First-principles data

According to r2SCAN+rVV10, a cubic-derived (Fm-3m) HfO<sub>2</sub> (111) film with 5 layers of metal ions and vacuum on both sides (at +3% biaxial strain, bare, held to its symmetry) (remark: not checked against measurements; keeps its phase only while its symmetry is held; the k-mesh can miss a band edge) has a χ (bulk CBM, two-surface average) of 2.69 eV.

According to transition-state theory on r2SCAN+rVV10, the reaction O-H* + Hf(NEtMe)4 → O-Hf(NEtMe)3* + HNEtMe (Hf(NEtMe)4 = tetrakis(ethylmethylamido)hafnium) at a full inhibitor layer of acetic acid (bound by AcOH + OH* → C2H3O2* + H2O; 3.4 per nm²), less one molecule per cell, on amorphous SiO2 with 4.1 OH per nm² (1.45 nm² cell, gas at 10 Pa) (remark: not checked against measurements; from a constrained structure, not a true saddle; one patch of a glass that a learned potential made; the slab has a lower form; with estimated vibrations) has an Arrhenius activation energy referenced to the adsorbed state at 250 °C of 0.11 eV, a log10(ν / s⁻¹) of the reaction out of the adsorbed state at 250 °C of 13.1, a log10(k/s⁻¹) from the adsorbed state at 250 °C of 12.0, a log10 of the rate constant of the reverse reaction in s⁻¹ at 250 °C of -1.8 and a log10 of the reaction probability at 250 °C of -4.6.

According to ωB97X-D3(BJ), gaseous Zn(NEt2) (name: (diethylamido)zinc) has a R_Zn–N of 1.864 Å.

According to r2SCAN-D4//ωB97X-D3(BJ), the gas-phase electron-impact dissociative ionization e + WF<sub>3</sub>Cl<sub>2</sub> → WF<sub>3</sub>Cl⁺ + Cl + 2e (remark: not checked against measurements) has a thermochemical onset at 0 K of 11.92 eV.

According to r2SCAN+rVV10, the antipolar Pbca phase of Hf<sub>0.5</sub>Zr<sub>0.5</sub>O<sub>2</sub> with 6.25% Ge substitution on the cation sublattice (clamped to the polar phase's (111) plane at +1% biaxial strain, in its own lowest orientation, one quasi-random Hf15Zr15Ge2O64 cell) has an ECN(O) of 3.3 and an average bond length of O of 2.128 Å.

According to ωB97X-D3(BJ), gaseous GaCl(NEt2)⁻ (singlet, anion of: chloro(diethylamido)gallium) has a Ga Hirshfeld charge of -0.07 e, a Cl Hirshfeld charge of -0.46 e and a sum of Hirshfeld atomic charges over the diethylamido ligand of -0.47 e.

At the transition-state theory on HSE06-D3(BJ)//r2SCAN+rVV10 with a CCSD(T) cluster correction level, the etch step (*Si)(*SiH)2Si(OH) + H2O(g) → (*Si)(*SiH)Si(OH)2 + *SiH2 (H2O breaking the Si-Si chain bond) on H-terminated Si(110) (one H per surface Si atom) (1.25 nm² cell) (remark: r2SCAN+rVV10 missed its lab check on barriers) shows a base-10 logarithm of the reaction rate in s⁻¹ per unoccupied site, starting from the gaseous reactant at 1 Torr and 25 °C of -33.3, a base-10 logarithm of the reaction rate in s⁻¹ per unoccupied site, starting from the gaseous reactant at 1 Torr and 250 °C of -18.1, a base-10 logarithm of the reaction rate in s⁻¹ per unoccupied site, starting from the gaseous reactant at 1 Torr and 600 °C of -9.9, a log10 of the rate constant in s⁻¹ for reaction from the adsorbed state at 25 °C of -28.3, a log10 of the rate constant in s⁻¹ for reaction from the adsorbed state at 250 °C of -11.4 and a log10 of the rate constant in s⁻¹ for reaction from the adsorbed state at 600 °C of -2.4.

According to rev-vdW-DF2, an ordered monolayer of the aminosilane C22H49NSi (O-H* + R-SiMe2(NMe2) → O-SiMe2R* + HNMe2, R = octadecyl) on OH-terminated α-Al<sub>2</sub>O<sub>3</sub>(0001) with a bridging OH density of 15.3 nm⁻² (3.41 molecules per nm², 2 per cell) has a no. of gauche bonds in tails of 0 per cell, an average number of molecule–surface bonds of 1 per molecule and an average distance from the adsorbate's Si to the surface O atoms it is bonded to of 1.68 Å.

At the ωB97M-V//ωB97X-D3(BJ) level, the gas-phase dissociative ionization e⁻ + Rh(O)H2 → Rh(O)H + H⁺ + 2 e⁻ (remark: not checked against measurements) shows a thermochemical onset at 0 K of 15.91 eV.

At the rev-vdW-DF2 level, OH on an initially clean (100) surface of TiN (coverage 0.86 per nm², intact) shows a shortest bond from adsorbate O to surface Ti of 1.87 Å.

According to rev-vdW-DF2, Ru in place of one Si atom 4.2 Å below the Si-terminated MnP-type RhSi(011) surface (axes b < a < c) has a height h of Ru above the top atoms of the bare surface of -4.16 Å, a Ru off-centering distance of 0.32 Å, a d<sub>min</sub>(Ru–Si) of 2.41 Å, a d<sub>min</sub>(Ru–Rh) of 2.47 Å, a net charge on ruthenium (Bader partitioning) of -0.10 e and a maximal displacement magnitude among host atoms of 0.39 Å.

According to B2GP-PLYP-D3(BJ)//ωB97X-D3(BJ), the gas-phase dissociative electron attachment e⁻ + (SiMe2OMe)2O → (CH3)2SiOSi(CH3)2OCH3⁻ + OCH3 (parent molecule: 1,3-dimethoxytetramethyldisiloxane) (remark: not checked against measurements) has a thermochemical onset at 0 K of 4.18 eV.

According to rev-vdW-DF2, chain-C6 adsorbed on Ir(111) (chain-C6: a chain of bare carbon atoms) has a q<sub>Bader</sub>(ads) of -0.84 e, a change in work function due to adsorption of one adsorbate per 1.03 nm² of -0.19 eV and a highest harmonic wavenumber of the adsorbate of 1816 1/cm.

According to ωB97M-V/SMD//B3LYP-D4, the third transition state in the aqueous cleavage of the Si-N bond of Si(NH2)2F-NHSiH3 (a cluster model of silicon nitride) by F⁻ with NH4⁺ (3 further explicit waters, etchant at 1 mol/L, its parts already together, associative path; at this point: Si-N breaks) has a Wiberg index of the scissile Si–N bond to the leaving group of 0.05, a central Si atomic charge (IAO) of 1.95 e and an IAO atomic charge on the departing N atom of -1.02 e.

According to ωB97M-V/SMD//B3LYP-D4, the first transition state in the aqueous cleavage of the Zn-O bond of Zn(OH)(H2O)2-OGa(OH)2(H2O) (a cluster model of an oxide of In, Ga, Zn or Sn, such as IGZO or ITO) by HF2⁻ (3 further explicit waters, etchant at 1 mol/L, a path on which the metal first binds the new group; at this point: Zn-F forms) has a Wiberg index of the scissile Zn–O bond to the leaving group of 0.17, a central Zn atomic charge (IAO) of 1.57 e, an IAO atomic charge on the departing O atom of -0.98 e and a forming-bond Zn–F Wiberg index of 0.04.

At the rev-vdW-DF2//r2SCAN+rVV10 level, the reaction O-H* + HfCp(OMe)3 → O-Hf(OMe)3* + CpH (HfCp(OMe)3 = (cyclopentadienyl)trimethoxohafnium) on OH-terminated a-MoO<sub>3</sub> (4.1 OH/nm²) as a model for molybdenum native oxide (1.46 nm² cell) (remark: r2SCAN+rVV10 missed its lab check on barriers; one patch of a glass that a learned potential made) shows an apparent activation energy relative to the separated reactants of -0.79 eV.

At the harmonic transition-state theory on RPBE//rev-vdW-DF2 level, the reaction BBB* → B2* + B* on Si-terminated NbSi2(10-12) (remark: the saddle has no imaginary mode on a rigid slab; the surface itself rearranges) shows a log₁₀(k_−1/s⁻¹), reverse step, per site with θ = 1 for each reacting adsorbate, T = 300 °C of 9.0.

At the B3LYP-D4/C-PCM level, intermediate IM2 in the Sn-O bond-breaking reaction of HF<sub>2</sub>⁻(aq) with the SnO<sub>2</sub> model cluster Sn(OH)<sub>3</sub>-OSn(OH)<sub>3</sub> (3 further explicit waters, etchant at 1 mol/L, a path on which the metal first binds the new group; at this point: with the bond whole and a new group other than water on the metal) shows a d(Sn–O) for the bond to the leaving group of 2.097 Å.

According to r2SCAN+rVV10, the reaction Si-H + NH3 → Si-NH2 + H2 of one molecule with one Si-H bond in hydrogenated amorphous silicon carbon nitride (SiCN:H) with 39 at.% H (model composition Si<sub>36</sub>N<sub>22</sub>C<sub>28</sub>H<sub>54</sub>) (at one 1.49 Å bond picked for a low product, with the attacked Si bonded to 1 H, 2 N and 1 C, and the leaving H to 1 Si, with the molecule beside it, before it reacts) (remark: the glass is a bond-switching model) has an interatomic distance from the attacked Si center to the leaving-group H of 1.49 Å, a distance of the molecule's nitrogen atom from the attacked silicon atom of 3.50 Å, a separation between the incoming molecule's N and the transferred H of 1.02 Å and a distance of the transferred hydrogen atom from the leaving hydrogen atom of 2.51 Å.

According to DFT-HSE06, a missing N atom paired with a missing Al atom (v<sub>N</sub>–v<sub>Al</sub>) in w-aluminum nitride (charge +3, spin 3/2, about Cs symmetry, nucleus: Al with 4 N at 1.87 to 1.88 Å, 1.88 Å from the atom with the most spin) (remark: a state with opposed spins is lower; the ground state is unsure) has a quadrupole coupling constant C<sub>Q</sub>(²⁷Al) of -2.38 MHz, an asymmetry parameter η of 0.24, an integrated spin magnetization in the atom's Voronoi volume of 0.001 electrons, a site-projected net spin of s character (PAW sphere) of -0.003 electrons, a l = 1 component of the spin population in the atom's PAW sphere of -0.006 electrons and an integrated d spin density inside the atomic PAW sphere of 0.005 electrons.

At the r2SCAN on HSE06 geometries level, a missing O atom paired with a C-for-O substitution (v<sub>O</sub>–C<sub>O</sub>) in bixbyite indium oxide (Ia-3) (charge +1, spin 1/2, about C1 symmetry, nucleus: O with 4 In at 2.12 to 2.26 Å, 2.92 Å from the atom with the most spin) (remark: this charge is never the stable one) shows an eQV_zz/h at the ¹⁷O nucleus of 1.78 MHz and an integrated spin magnetization in the atom's Voronoi volume of 0.051 electrons.

At the transition-state theory on r2SCAN+rVV10 level, the reaction [C2H5O]* + MoCl5 → Cl* + [C2H5O]MoCl4 at a full inhibitor layer of ethanol (bound by EtOH + OH* → C2H5O* + H2O; 4.7 per nm²), less one molecule per cell, on a-Ta<sub>2</sub>O<sub>5</sub> with a surface OH coverage of 4.7 per nm² (1.27 nm² cell, gas at 10 Pa) (remark: not checked against measurements; in the adsorbed product the ligand only bridges to the surface; one patch of a glass that a learned potential made; the separated products may be too high; the slab has a lower form; with estimated vibrations) shows an Arrhenius activation energy of the gaseous product's desorption step, 400 °C of 0.85 eV, a log10 of the attempt frequency for desorption of the volatile product in s⁻¹ at 400 °C of 18.4 and a log10 k<sub>des</sub> (k<sub>des</sub> in s⁻¹) for the gaseous product at 400 °C of 12.0.

According to LAK on r2SCAN geometries, an In atom (bonded to 6 O; 2.65 Å from the defect) at interstitial H (charge -1; as a hydroxyl; nearest metals Ga at 2.2 Å, In at 2.6 Å, In at 2.6 Å, Zn at 2.9 Å and In at 3.4 Å) in amorphous InGaZnO4 (cooled at 270 K/ps) (remark: such values missed their lab check, which had only other elements; a learned potential made the glass; it may ionize in a larger cell; metals trap two of the electrons, and in HSE06 such forms are almost never as stable as charge +1) has a C_Q(¹¹⁵In) of 165 MHz.

At the transition-state theory on r2SCAN-D4//PBE0-D3(BJ) with Lindemann falloff level, the gas-phase reaction Al(CH2CHCH2)(CH3)2 → Al(CH2CHCH)(CH3) + CH4 (remark: the same calculation in ωB97M-V missed its lab check on main-group rates) shows a log10 of the rate coefficient in s⁻¹ at 300 °C with N<sub>2</sub> as bath gas at 100 Pa of -5.1.

According to ωB97M-V/C-PCM//B3LYP-D4, aqueous Si-Cl bond breaking on post-halogen-etch Si (Si(SiH<sub>3</sub>)<sub>3</sub>-Cl cluster) with H<sub>3</sub>PO<sub>4</sub> as the attacking species (3 further explicit waters, etchant at 1 mol/L, associative path) (remark: this method missed its lab check; the change with temperature is unreliable; rough, as its top isn't a saddle) has a log10 of the pseudo-first-order Eyring rate constant per bond in s⁻¹ at 80 °C and 1 mol/L etchant of 3.2 and a log10 of the pseudo-first-order Eyring rate constant per bond in s⁻¹ at 160 °C and 1 mol/L etchant of 3.2.

According to LDA on r2SCAN+rVV10 geometries, a free-standing (201) film of 7 cation layers cut from antipolar orthorhombic (Pbca) ZrO2 (indexed on a 10.1 × 5.3 × 5.1 Å cell, bare) (remark: not checked against measurements) has an E<sub>surf</sub> (mean of both faces) of 1.7 J m-2, a relative energy with the bulk monoclinic (P21/c) phase set to zero of 589.8 meV per cation, an energy of the parent bulk crystal relative to the bulk monoclinic (P21/c) phase of 26.4 meV per cation and an abs(E<sub>vac</sub>(top face) − E<sub>vac</sub>(bottom face)) of 0.00 eV.

At the PBE0-D3(BJ)//ωB97X-D3(BJ) level, gaseous SiMe(SiH3) (name: methyl(silyl)silicon) (remark: not checked against measurements) shows a vertical ionization energy of 8.06 eV, an adiabatic ionization energy of 7.53 eV, a vertical electron affinity of 1.22 eV, an adiabatic electron affinity of 1.42 eV and a vertical detachment energy (VDE) of the anion of 1.52 eV.

At the ωB97X-D3(BJ) level, gaseous AlMe(nPr)⁺ (singlet, cation of: methyl(propyl)aluminium) shows an Al Hirshfeld charge of 0.79 e, a charge on the methyl ligand from Hirshfeld population analysis of -0.03 e and a Hirshfeld charge on the propyl ligand of 0.23 e.

At the r2SCAN on HSE06 geometries level, a C-for-Si substitution paired with a C-for-Si substitution (C<sub>Si</sub>–C<sub>Si</sub>) in beta-silicon nitride (charge -1, spin 1/2, about C1 symmetry, nucleus: C with 3 N at 1.29 to 1.47 Å, part of the defect, 3.67 Å from the atom with the most spin) (remark: this charge is never the stable one) shows an integrated spin magnetization in the atom's Voronoi volume of 0.034 electrons.

According to ωB97X-D3(BJ), gaseous SnMeEt⁻ (doublet, anion of: ethyl(methyl)tin) has a Sn Hirshfeld charge of -0.31 e, a charge on the methyl ligand from Hirshfeld population analysis of -0.33 e, a Hirshfeld charge of the ethyl ligand of -0.36 e, a Sn Hirshfeld spin population of 0.85, a Hirshfeld spin on the Me ligand of 0.06 and a Hirshfeld spin density on the ethyl group of 0.09.

According to r2SCAN+rVV10, a Cl atom (in Cl3W; bonded to W, and to Ru of the surface; one of 2 alike) of reacted WCl5 (split into Cl3W (on Ru) and 2 × Cl (on Ru)) on adsorbate-free Ru (0001) facet (coverage 0.99 per nm²) (remark: other products may be lower) has a length of the Cl–W bond of 2.43 Å, an interatomic distance of the Cl-Ru bond (adsorbate to substrate) of 2.44 Å and a vertical offset Δz from the highest non-H atom of the pre-adsorption surface of 2.4 Å.

According to ωB97M-V//ωB97X-D3(BJ), gaseous MoCl4(NEtMe) (name: tetrachloro(ethylmethylamido)molybdenum) (remark: not checked against measurements; the ion is at best metastable) has an adiabatic ionization energy of 8.50 eV.